DFT results

We ran PBE on K2CrMoO2F4 (C2/m) and found that its density is 3.72 g/cm³, its ΔE vs. competing phases is 270 meV per atom and its cohesive energy of the solid is 4.52 eV/atom.